Calculated properties

Crystal & Space group & System & Functional & Result \\
\hline
α-Sn & Fd-3m & +1% uniaxial strain along [111] & GFN1-xTB (tight binding) & energy relative to the unstrained cell 0.851 meV/atom; uniaxial stress, positive in tension 0.732 GPa \\
cubic boron arsenide & - & +3.6% [111] uniaxial strain, lateral dimensions fixed & GGA-PBEsol & energy relative to the unstrained cell 17.42 meV/atom; uniaxial stress, positive in tension 11.05 GPa \\
BN & F-43m & -1.5% biaxial strain in the (001) plane & r²SCAN & energy relative to the unstrained cell 8.063 meV/atom; mean in-plane stress, positive in tension -14.67 GPa \\
platinum (Pt) & - & sheared by +3.6% between the [110] and [001] axes & GFN1-xTB (tight binding) & energy relative to the unstrained cell -2.311 meV/atom; shear stress -0.774 GPa \\